Calculated properties

tetragonal CrTeI in #109
functional: r2SCAN+rVV10
calculated minimum direct energy gap: 0.91 eV

SrPbTe2 in R-3m
functional: HSE06 hybrid DFT
calculated minimum direct energy gap: 2.13 eV

orthorhombic KAsO3 (potassium metaarsenate) in #19
functional: r2SCAN meta-GGA
calculated minimum direct energy gap: 4.24 eV

monoclinic Cs2PbSn in #5
functional: r2SCAN meta-GGA
calculated minimum direct energy gap: 0.95 eV

orthorhombic LuBrF2 in #63
functional: HSE06+D3
calculated minimum direct energy gap: 6.09 eV
density ρ: 5.92 g/cc
E_compound − E_competing phases: 20 meV atom⁻¹

orthorhombic Ba2SiTeS3 in #62
functional: HSEsol
calculated minimum direct energy gap: 3.11 eV
calculated band gap with SOC: 2.92 eV
density ρ: 4.38 g/cc
E_compound − E_competing phases: 40 meV atom⁻¹

orthorhombic AlSiP in #62
functional: LAK
calculated minimum direct energy gap: 1.58 eV

monoclinic CsAgC4Cl2 in #6
functional: r2SCAN+rVV10
calculated minimum direct energy gap: 0.11 eV

monoclinic LiNiRuO4 in #5
functional: r2SCAN+U
calculated minimum direct energy gap: 0.76 eV

β-magnesium hydride in #205
functional: HSE06 hybrid DFT
calculated minimum direct energy gap: 4.33 eV
density ρ: 1.59 g/cc
E_compound − E_competing phases: 32 meV atom⁻¹
measured: MgH2 (tetragonal, P42/mnm): density = 1.45 g/cm³ (298 K)

triclinic KMg(CO3)(HCO3) in #1
functional: r2SCAN meta-GGA
calculated minimum direct energy gap: 4.64 eV

triclinic Cs2KAlF6 in #2
functional: r2SCAN meta-GGA
calculated minimum direct energy gap: 7.44 eV

orthorhombic LiTl2F3 in #63
functional: HSEsol
calculated minimum direct energy gap: 3.78 eV
density ρ: 8.10 g/cc
E_compound − E_competing phases: 107 meV atom⁻¹

MnSe2 in Pnnm
functional: HSE06 hybrid DFT
calculated minimum direct energy gap: 0.76 eV

monoclinic Ba3Fe4MoO12 in #5
functional: r2SCAN+U
calculated minimum direct energy gap: 3.51 eV

triclinic Na2Ir(OH)6 in #2
functional: r2SCAN+rVV10
calculated minimum direct energy gap: 0.62 eV

Na2SiO3 in Cmc21
functional: HSE06 hybrid DFT
calculated minimum direct energy gap: 5.99 eV
density ρ: 2.62 g/cc
E_compound − E_competing phases: -54 meV atom⁻¹
measured: density = 2.61 g/cm³ (298 K)

orthorhombic LiTaWO6 in #46
functional: r2SCAN meta-GGA
calculated minimum direct energy gap: 3.76 eV

Li2PtF6 in P-31m
functional: HSE06 hybrid DFT
calculated minimum direct energy gap: 4.92 eV

hexagonal NbHS2 in #194
functional: HSE06 hybrid DFT
calculated minimum direct energy gap: 2.72 eV

rhombohedral TlLuZr3S8 in #166
functional: HSE06 hybrid DFT
calculated minimum direct energy gap: 1.54 eV

tetragonal Sr2MgMn2Sb2O2 in #139
functional: r2SCAN meta-GGA
calculated minimum direct energy gap: 0.89 eV

monoclinic yttrium oxyhydroxide
functional: HSE06 hybrid DFT
calculated minimum direct energy gap: 5.87 eV

Pr4S5F2 in C2/m
functional: HSE06 hybrid DFT
remark: 4f levels left out
calculated minimum direct energy gap: 1.92 eV